DFT results

compound  space group  method  enthalpy of formation [eV per atom]
PtGe₂O₆  P4₂/mnm, #136  r2SCAN+rVV10  -1.5
LiNiCl₃  Fddd, #70  r2SCAN+U  -1.4
Lu₃Y₂P₄  P3̄m1, #164  GGA-PBE  -1.4
VF2  P42/mnm  r2SCAN+U  -3.0